An O atom (bonded to 1 In, 1 Ga and 2 Zn; 3.61 Å from the defect) at an O vacancy (charge 0; the missing O was bonded to 1 In and 3 Zn; nearest metals In at 1.6 Å, Zn at 1.8 Å, Zn at 2.2 Å, Zn at 2.6 Å and In at 3.2 Å) in glassy InGaZnO4 was studied in r²SCAN (remark: not checked against measurements; a learned potential made the glass; with the core hole its sign may differ), where its O 1s binding energy shift without final-state effects, relative to the O average in the defect-free film equals 0.09 eV and its initial-state chemical shift of the O 1s XPS binding energy from the same atom's defect-free value equals -0.03 eV.